When Ta2IrPtCu2Al2 (P-4m2) is calculated with DFT (r2SCAN), the heat of formation is -0.5 eV atom⁻¹.
When rhombohedral KNS$_{3}$ (R3m) is calculated with DFT (PBEsol), the heat of formation is 0.0 eV atom⁻¹.
When Ga2Al2AsSb3 (P3m1) (+2% biaxial strain in the (11-20) plane, other dimensions held) is calculated with DFT (LDA), the calculated VBM–CBM gap is 0.0 eV.
When α-sodium aluminum dioxide is calculated with MACE-MPA-0 (machine-learned potential), the cell volume per atom is 10 Å^3/atom.
We ran hybrid DFT (HSE06) on Nb4ZnC2P (P-6m2) and found that its heat of formation is -0.7 eV atom⁻¹.
We ran DFT (PBEsol) on In4NP3 (R3m) (+2% biaxial strain in the (0001) plane) and found that its cell volume per atom is 23 Å^3/atom.
When cubic YSn$_{3}$Sb$_{4}$ (Pm$\bar{3}$m) is calculated with hybrid DFT (HSE06) (remark: doubtful: it includes the strain energy of another functional's geometry), the ΔH$_{mix}$ relative to SnSb (Fm$\bar{3}$m) and YSb (Fm$\bar{3}$m) is 92.17 meV/atom.
We ran r2SCAN+SOC on Pb2Sn2SeTe3 (R3m) (-0.5% biaxial strain in the (0001) plane) and found that its calculated VBM–CBM gap is 0.3 eV.